Calculated properties

1. hcp Ru(0001) / 7 atomic planes of Ta-terminated rock-salt TaN(111) / fcc Cu(111) junction, films in order from the bottom, supercell of 12/9/13 surface cells, strained ≤ 1.4% to match, close-packed rows of each film at 30° then 14° to those of the film below: r2SCAN + Landauer transport (remark: this method missed its lab check on sharp joins of pure metals; an idealized interface; a lower structure may exist) RA 1.62 fΩ m², average reflection probability R for electrons incident from the lower Ru side 75.5 %, 1 − T̄ for electrons incident from the upper Cu (T̄ = mean transmission probability) 61.8 %, Landauer conductance per unit area 0.4246 ×10¹⁵ S/m²
2. ZrSiO4 (I41/amd), vacancy of O next to a vacancy of Zr, in its lowest form at each charge: DD-r2SCAN (remark: not checked against measurements) trace of the relaxation volume tensor for q = -2, E<sub>F</sub> at the VBM 8.9 Å³, ΔV<sub>rel</sub> (q = -2, E<sub>F</sub> = E<sub>C</sub>) 0.3 Å³, slope of defect formation energy vs. (001) biaxial tensile strain, charge state -2, Fermi level at VBM -82 meV/%, strain derivative of the defect formation energy for uniaxial stress along [100] (tensile strain positive), charge state -2, E<sub>F</sub> at the VBM, minimum over defect orientations -74 meV/%, maximum strain derivative of the defect formation energy over orientations, uniaxial tension along [100], charge state -2, Fermi level at the VBM -4 meV/%
3. a-InGaZnO (In:Ga:Zn = 1:3:6), O atom (of a hydroxyl; neighbours Ga at 1.89 Å (which has 4 O), Zn at 1.99 Å (4 O), Zn at 2.12 Å (5 O); H at 0.981 Å; 0.98 Å from the defect) at interstitial H (charge -1; as a hydroxyl; nearest metals Ga at 2.3 Å, Zn at 2.4 Å, Zn at 2.5 Å, Zn at 2.6 Å and Zn at 2.6 Å): LAK on r2SCAN geometries (remark: such values missed their lab check; a learned potential made the glass; metals trap two of the electrons, and in HSE06 such forms are almost never as stable as charge +1; includes a lasting rearrangement of the glass; the sign means little, as η is near 1) nuclear quadrupole coupling constant C_Q of ¹⁷O -5.29 MHz, η<sub>Q</sub> 0.96
4. an adlayer of NH3 on Al/Co-terminated CoAl(110), 0.91 nm² cell: rev-vdW-DF2 work function Φ at 1.1 nm⁻² 4.09 eV, average QTAIM (Bader) charge per adsorbate at 1.1 nm⁻² 0.10 e, work function Φ at 2.2 nm⁻² 3.34 eV, average QTAIM (Bader) charge per adsorbate at 2.2 nm⁻² 0.07 e, work function Φ at 3.3 nm⁻² 2.95 eV, average QTAIM (Bader) charge per adsorbate at 3.3 nm⁻² 0.03 e
5. H-transfer step from adsorbed CH2C(O)CCHCHC to the Rh(211) surface, CH2C(O)CCHCHC* → CHC(O)CCHCHC* + H*: optB88-vdW//rev-vdW-DF2 (remark: the same calculation in rev-vdW-DF2 missed its lab check) E<sub>a</sub> from the adsorbed reactant 0.95 eV
6. SiF<sub>2</sub> on Mo(110) with 10.7 preadsorbed O atoms per nm², supercell area of 1.12 nm²: rev-vdW-DF2 (remark: this method missed its lab check on clean surfaces; the layer rearranges into a higher form than its reference, and a lower one may exist; the layer has a lower arrangement that the search missed) adsorption energy (negative values indicate binding) -1.74 eV, adsorption energy penalty vs. the clean surface (positive = weaker binding) 0.66 eV
7. the reaction Ru(PhEt)(chd)* + O* → Ru(cyclo[CH2CHCHCHCHCH])(PhEt)* + OH* on Ru(0001) precovered with 5.0 O per nm², 1.59 nm² cell, PhEt: ethylbenzene, chd: 1,3-cyclohexadiene: harmonic transition-state theory on optB88-vdW//rev-vdW-DF2 (remark: the same calculation in rev-vdW-DF2 missed its lab check on clean surfaces' barriers; may be too fast, as any rise to the separated fragments isn't counted) log10(k<sub>f</sub>/s⁻¹) at 200 °C, per site at unit coverages -5.8, log10(k<sub>f</sub>/s⁻¹) at 300 °C, per site at unit coverages -2.4, log10(k<sub>f</sub>/s⁻¹) at 400 °C, per site at unit coverages 0.0
8. adsorbate-free W (110) facet, surface W atom (bonded to H and 10 W; level with the adsorbate-free surface's top heavy atom; one of 2 alike) beside reacted BuSH (split into C4H9S (on W) and H (on W)), adsorbed at an areal density of 0.88/nm²: r2SCAN ΔSCF on r2SCAN+rVV10 geometries (remark: its lab check passed, but had no case like this; other products may be lower) binding energy E<sub>b</sub> of the tungsten 4f7/2 level with respect to the Fermi energy after calibration to one experimental line 31.17 eV, ΔBE(W 4f7/2) vs. the substrate peak -0.22 eV, initial-state term of ΔE<sub>B</sub>(W 4f7/2) relative to the substrate line -0.09 eV, final-state contribution to the W 4f7/2 core-level shift relative to the substrate peak -0.13 eV
9. silver (Ag) (#225), aluminum replacing silver at the intrinsic stacking fault on the (111) plane: r2SCAN (VASP) (remark: this method missed its lab check; no larger than its uncertainty) Δγ per 1% of sites (dilute random solution estimate) -0.7 mJ/m²
10. the gas-phase dissociation PCl3 → PCl2 + Cl: B2GP-PLYP-D3(BJ)//ωB97X-D3(BJ) (remark: not checked against measurements) bond dissociation energy (BDE) at 0 K 3.18 eV
11. gas-phase ion-pair formation e⁻ + AsMe2(NHMe) → AsMe2⁻ + NHMe⁺ (rearranged) + e⁻: CCSD(T)//ωB97X-D3(BJ) (remark: not checked against measurements) 0 K thermochemical threshold energy 7.97 eV
12. a-Si<sub>3</sub>N<sub>4</sub> (F: 4.3 nm⁻², NH: 4.3 nm⁻²), reaction F* + MoCl5 → Cl* + MoFCl4, supercell area 1.16 nm², p<sub>gas</sub> = 10 Pa: transition-state theory on rev-vdW-DF2//r2SCAN+rVV10 (remark: this method missed its lab check on sticking probabilities; a lower path may exist; its edge-sharing tetrahedra may be unusually reactive; one patch of a glass that a learned potential made; the slab has a lower form; with estimated vibrations) log10 of the first-order rate constant for reaction of the adsorbed species, in s⁻¹, at 250 °C 0.5